Simulation summary

According to DFT-r2SCAN, PdCu4Zn4 (I4/mmm) has an average Bader volume of Pd of 16.8 Å^3, an average Bader volume of Cu of 12.4 Å^3 and an average Bader volume of Zn of 12.1 Å^3.